* YNbO4 in P2/c: PBE hole conductivity effective mass (directional harmonic mean) 1.794 m_e
* ordered In0.25Al0.75N in P3m1, neutral point defect V_N (site 1 of 4), simulation box of 32 atoms: HSE06 (remark: doubtful: the step to a band edge, which was taken from another method's bands, may not hold here) computed widest band gap in the vicinity of the Fermi level 2.022 eV
* MnFeNi(1 1 0) in I4mm, thickness t = 5.2 Å: PBE (remark: not the ground state) average DOS within approximately ±0.2 eV of the Fermi level 0.973 states/eV per atom, spin polarisation of the electronic states near the Fermi level -46.35 %, largest local spin magnetic moment μ_spin 3.716 μB
* Y2Se3 in R-3m, sheet, 2 ML: LDA cleavage energy 0.18 J/m^2
* NbW2S6 in Cm: vdW-DF (remark: doubtful: it includes the strain energy of another functional's geometry) heat of formation -0.97 eV/atom
* HfTeO5 in Pnma: SevenNet-l3i5 (machine-learned potential) maximum zone-centre phonon frequency ω_max of the modelled cell 954.5 cm^-1
* MnZnTe2 in Pnnm, (001) surface, 8.3 Å film: LDA average DOS within approximately ±0.4 eV of the Fermi level 0.505 states/eV per atom, spin polarisation of the electronic states near the Fermi level -7.48 %, largest local spin magnetic moment μ_spin 3.660 μB
* cubic Laves phase ZrMo2: LAK average DOS within approximately ±0.4 eV of the Fermi level 0.551 states/eV per atom
* MnCoNi6 in P4/mmm, neutral point defect V_Ni (next to 4 Co and 8 Ni), 32-atom cell, chemical potentials of the pure elements: PBEsol defect formation enthalpy ΔHf 1.84 eV
* ordered Ge0.5Si0.5OS in C2, neutral point defect Si_Ge (next to 4 O), simulation box of 24 atoms: PBEsol average outward displacement of the defect's nearest neighbors -0.126 Å, displacement d_max of the most displaced host atom 0.222 Å
* ordered Cs0.5Rb0.5O(1 0 0) in Imm2, thickness t = 8.4 Å: r2SCAN ionization energy 1.97 eV
* HfWO4 in Cmmm, (010) surface, 3.5 Å film: r2SCAN average DOS within approximately ±0.2 eV of the Fermi level 0.388 states/eV per atom